DFT results

diamond cubic Si in Fd-3m, Er on Si's site, charge +1, Er relaxed off the site, no free-carrier scattering, 1e20 defects/cm³, 300 K, relaxation-time approximation | r2SCAN + T-matrix and Boltzmann transport (remark: this method missed its lab check on dopants that give free carriers; rough, as its electronic state depends on the k-points; sensitive to a small gap between the defect's levels) | frequency at which the cumulative κL reaches 50% of its total 2.7 THz | phonon mean free path (MFP) at which cumulative κ reaches 50% of the total 80 nm
Cu2Al3 in No. 164, off-center substitutional O at the Cu site | r2SCAN meta-GGA (remark: another form has nearly the same energy) | defect relaxation volume (180-site supercell) 0.2 Å³ | separation between the defect atom and its nearest Al neighbour 1.80 angstrom | displacement of the O defect atom from its site center 1.47 angstrom | QTAIM charge of the O defect atom -1.84 e
gas-phase dissociative ionization e⁻ + ZnEtI → ZnI + C2H5⁺ + 2 e⁻ | CCSD(T)//ωB97X-D3(BJ) (remark: not checked against measurements) | 0 K thermochemical limit for the reaction 11.04 eV
(111)-oriented SrF2 surface, ligand transfer F* + Al(CH3)3 → CH3* + AlF(CH3)2, which hands CH3 to a top Sr atom (originally bonded to 7 F), 1.29 nm² cell | RPBE//r2SCAN+rVV10 (remark: r2SCAN+rVV10 missed its lab check on barriers; no saddle was found; the ligand ends on another atom) | intrinsic activation energy (relative to the adsorbed reactant) 1.67 eV
the reaction N(CH3)2* + N2H4* → HN(CH3)2* + NH2NH* on W(110) | harmonic transition-state theory on rev-vdW-DF2 (remark: this method missed its lab check on barriers) | log10 of the forward rate constant in s⁻¹ at 200 °C, per site at unit coverages 7.9 | log10 of the forward rate constant in s⁻¹ at 300 °C, per site at unit coverages 8.7 | log10 of the forward rate constant in s⁻¹ at 400 °C, per site at unit coverages 9.3 | lg(k_rev/s⁻¹) at 300 °C, site-normalised, unit coverages 4.0
amorphous Si3N4 film surface with NH2 and NH site densities of 4.3 and 4.3 nm⁻², respectively, reaction Ru(PhEt)(Et-chd) → Ru(PhEt)* + Et-chd (Ru(PhEt)(Et-chd) = (1-ethyl-1,4-cyclohexadiene)(ethylbenzene)ruthenium) at a full inhibitor layer of acetylacetone (enol) (bound by Hacac + NH2* → C5H7O2* + NH3; 3.4 per nm²), less one molecule per cell,, 1.16 nm² cell | rev-vdW-DF2//r2SCAN+rVV10 (remark: not checked against measurements; its edge-sharing tetrahedra may be unusually reactive; one patch of a glass that a learned potential made; the slab has a lower form) | reaction energy to the fully separated products, referenced to the separated reactants 2.31 eV
P21/c Hf0.5Zr0.5O2 with 6.25% of the cations replaced by La, charge-balanced by O vacancies at 1.56% site concentration, clamped to the polar phase's (001) plane at +2% biaxial strain, in its own lowest orientation, one quasi-random Hf15Zr15La2O63 cell | r2SCAN+rVV10 (remark: not checked against measurements) | minimum pseudocubic lattice parameter 5.163 angstrom | intermediate axis length of the pseudocubic unit cell 5.167 angstrom | pseudocubic long-axis length 5.387 angstrom
zinc-blende Si0.5Ge0.5, germanium vacancy defect next to interstitial oxygen, an ordered alloy, in its lowest form at each charge | r2SCAN meta-GGA (remark: not checked against measurements) | defect relaxation volume for q = 0 -15.8 Å³ | min. slope of formation energy vs. (001) biaxial tensile strain across orientational variants of the defect, charge 0 6 meV/% | upper bound over defect orientations of the formation energy change per unit tensile biaxial strain in the (001) plane, defect charge 0 312 meV/% | strain derivative of the defect formation energy for uniaxial stress along [110] (tensile strain positive), charge state 0, minimum over defect orientations 3 meV/% | rate of change of the formation energy with uniaxial-stress tensile strain along [110], q = 0, highest value over orientations 153 meV/%
gas-phase dissociative attachment (e + B(AsH3) → AsH3 + B⁻) | B2GP-PLYP-D3(BJ)//ωB97X-D3(BJ) (remark: not checked against measurements) | 0 K thermochemical limit for the reaction -0.01 eV
polar orthorhombic (Pca21) ZrO2 with Y on 6.25% of the cation sites, Sc on 6.25% of the cation sites and compensating vacancies on 3.12% of the O sites, stress-free, one quasi-random Zr28Y2Sc2O62 cell | HSE06 hybrid DFT (remark: not checked against measurements; a more distorted form of the stress-free polar phase is lower) | cell parameter a 5.261 angstrom | lattice parameter b 5.072 angstrom | c-axis lattice parameter 5.119 angstrom
gas-phase reaction cyclo[CH2CH2CH2CH2CH2CH2CHCH] → cyclo[CH2CH2CH2CH2CH2CHCHCH] + H | a collision-limit estimate on PBE0-D3(BJ) with Lindemann falloff (remark: not checked against measurements) | upper bound on the rate constant as log10(k/s⁻¹), 300 °C, 100 Pa N2 -13.3
amorphous HfO2 surface bearing 6.7 OH groups per nm², reaction HfCl4 → HfCl3* + Cl* at a full inhibitor layer of trimethoxy(propyl)silane (bound by Si(nPr)(OMe)3 + H* → SiC5H13O2* + CH4O; 2.5 per nm²), less one molecule per cell,, 1.19 nm² cell | r2SCAN+rVV10 (remark: not checked against measurements; one patch of a glass that a learned potential made) | ΔE, separated reactants → adsorbed products -1.26 eV